tetragonal PoGa2S4 (space group No. 87), +1.2% (001) biaxial strain | r2SCAN meta-GGA | strain energy per atom 0.821 meV/atom | mean biaxial stress (tension positive) 0.428 GPa
rhombohedral ordered AlP0.5Sb0.5 (space group No. 160), -1.2% (0001) biaxial strain | DFT-LDA | strain energy per atom 3.385 meV/atom | mean biaxial stress (tension positive) -1.827 GPa
chalcopyrite CdGeAs2 (space group No. 122), +1.5% uniaxial deformation along [110] | GAM | strain energy per atom 1.107 meV/atom | uniaxial tensile stress (negative in compression) 0.933 GPa
tetragonal SrCuSeF (space group No. 129), -2% uniaxial deformation along [110] | PET-OMAD-S (machine-learned potential) | strain energy per atom 1.537 meV/atom | uniaxial tensile stress (negative in compression) -1.418 GPa
trigonal InGa5Bi6 (space group No. 156), -2% (0001) biaxial strain | DFT (PBEsol) (remark: doubtful) | strain energy per atom 6.482 meV/atom
WMo3Se4Te4 (space group P3m1), +2.25% shear strain between [1-100] and [11-20] | SevenNet-l3i5+D3(BJ) (machine-learned potential) | strain energy per atom 0.992 meV/atom | shear stress τ 0.648 GPa
tetragonal Rb2HgGeSe4 (space group No. 121), (100) in-plane biaxial strain of -1.5%, no out-of-plane cell relaxation | DFT (PBEsol) | strain energy per atom 2.557 meV/atom | mean biaxial stress (tension positive) -0.977 GPa
orthorhombic Tl3VO4 (space group No. 44), +0.75% uniaxial deformation along [100] | MACE-MPA-0 (machine-learned potential) | strain energy per atom 0.149 meV/atom | uniaxial tensile stress (negative in compression) 0.287 GPa
rhombohedral H3SBr (space group No. 160), +3% [1-100] uniaxial strain, lateral dimensions fixed | rVV10 | strain energy per atom 1.407 meV/atom | uniaxial tensile stress (negative in compression) 1.121 GPa
trigonal GaBP2 (space group No. 156), -3% (0001) biaxial strain | revTPSS | strain energy per atom 23.41 meV/atom | mean biaxial stress (tension positive) -8.009 GPa
orthorhombic KTlS3 (space group No. 36), applied [001]–[010] shear of +2.25% | r2SCAN meta-GGA | strain energy per atom 0.362 meV/atom | shear stress τ 0.192 GPa
tetragonal Mg3Cu2In (space group No. 123), +0.75% (001) biaxial strain | HSE06 hybrid DFT (remark: doubtful: this method may have relaxed the cell to another structure than the given one) | strain energy per atom 0.798 meV/atom | mean biaxial stress (tension positive) 0.858 GPa
tetragonal Cs2SeI4 (space group No. 139), +3% (001) biaxial strain | TM | strain energy per atom 3.409 meV/atom | mean biaxial stress (tension positive) 0.356 GPa
CdO (space group I4/m), +1.2% uniaxial strain along [100] | DFT (PBEsol) | strain energy per atom 0.393 meV/atom | uniaxial tensile stress (negative in compression) 0.572 GPa
monoclinic ordered NbAs0.5P0.5 (space group No. 7), applied [100]–[010] shear of +5.4% | r2SCAN+D3(BJ) | strain energy per atom 13.03 meV/atom | shear stress τ 4.628 GPa
orthorhombic Ta2O5 (space group No. 59), +2% [001] uniaxial strain, lateral dimensions fixed | DFT (PBEsol) | strain energy per atom 5.847 meV/atom | uniaxial tensile stress (negative in compression) 6.322 GPa
rhombohedral ordered Cd0.6Zn0.4Te (space group No. 160), +1.5% uniaxial deformation along [11-20] | r2SCAN meta-GGA | strain energy per atom 1.036 meV/atom | uniaxial tensile stress (negative in compression) 0.678 GPa
rhombohedral CsInBr2 (space group No. 166), (0001) in-plane biaxial strain of +2.25%, no out-of-plane cell relaxation | mBEEF | strain energy per atom 3.598 meV/atom | mean biaxial stress (tension positive) 0.637 GPa
monoclinic CsK2TlCl4 (space group No. 10), (001) in-plane biaxial strain of +2.4%, no out-of-plane cell relaxation | OFR2 | strain energy per atom 3.832 meV/atom | mean biaxial stress (tension positive) 0.910 GPa
tetragonal Al2GeS (space group No. 122), -0.5% (110) biaxial strain | r2SCAN meta-GGA | strain energy per atom 0.514 meV/atom | mean biaxial stress (tension positive) -0.756 GPa
herzenbergite (SnS), -1.5% (001) biaxial strain | MS1 (remark: doubtful: the cell may not be fully relaxed) | strain energy per atom -0.453 meV/atom | mean biaxial stress (tension positive) -0.160 GPa
triclinic ordered Mg0.5Cd0.5GeP1.5As0.5 (space group No. 1), +1.5% uniaxial deformation along [010] | r2SCAN meta-GGA | strain energy per atom 1.132 meV/atom | uniaxial tensile stress (negative in compression) 1.071 GPa
Rb2InBiI6 (space group R-3), -3.6% biaxial strain in the (11-20) plane, other dimensions held | DFT (PBEsol) | strain energy per atom 8.409 meV/atom | mean biaxial stress (tension positive) -0.969 GPa
RuCo2NiSi8 (space group P4/mmm), +3% biaxial strain in the (001) plane, other dimensions held | PET-OMat-S (machine-learned potential) | strain energy per atom 25.41 meV/atom | mean biaxial stress (tension positive) 8.902 GPa
ZnTiO3 (space group Cmc21), -1.5% uniaxial strain along [010] | SevenNet-0+D3(BJ) (machine-learned potential) | strain energy per atom 0.990 meV/atom | uniaxial tensile stress (negative in compression) -1.995 GPa
tetragonal AgAlSnS4 (space group No. 82), +0.8% (001) biaxial strain | r2SCAN meta-GGA | strain energy per atom 0.286 meV/atom | mean biaxial stress (tension positive) 0.236 GPa
beta-Si3N4, -1% uniaxial deformation along [0001] | DFT (PBEsol) | strain energy per atom 1.628 meV/atom | uniaxial tensile stress (negative in compression) -5.015 GPa
rhombohedral ordered Cd0.6Hg0.4S (space group No. 160), -2% uniaxial deformation along [0001] | DFT (PBEsol) | strain energy per atom 2.063 meV/atom | uniaxial tensile stress (negative in compression) -1.317 GPa
orthorhombic La2PdSi3 (space group No. 25), (001) in-plane biaxial strain of +3%, no out-of-plane cell relaxation | PET-MAD-S 1.6 (machine-learned potential) | strain energy per atom 18.15 meV/atom | mean biaxial stress (tension positive) 4.172 GPa
rhombohedral Sr4Te3 (space group No. 166), -2% uniaxial deformation along [11-20] | HSE06 hybrid DFT | strain energy per atom 2.001 meV/atom | uniaxial tensile stress (negative in compression) -0.795 GPa
orthorhombic Sr3PbO4 (space group No. 38), (100) in-plane biaxial strain of +4.5%, no out-of-plane cell relaxation | r2SCAN meta-GGA | strain energy per atom 36.16 meV/atom | mean biaxial stress (tension positive) 6.295 GPa
orthorhombic ordered Cd0.8Hg0.2S0.8Te0.2 (space group No. 44), +2% (001) biaxial strain | r2SCAN meta-GGA | strain energy per atom 2.800 meV/atom | mean biaxial stress (tension positive) 0.810 GPa